1. the gas-phase dissociation Ir(allyl)2 → Ir(allyl) + allyl: CCSD(T)//ωB97X-D3(BJ) (remark: not checked against measurements) bond dissociation energy at 0 K 3.55 eV
2. wurtzite-structure AlN containing 12.5 at.% magnesium and 12.5 at.% germanium relative to total cations, cell and ions relaxed to zero stress, single Al36Mg6Ge6N48 SQS cell: r2SCAN+rVV10 (remark: this method missed its lab check) optical permittivity perpendicular to c 4.38, optical permittivity along c 4.58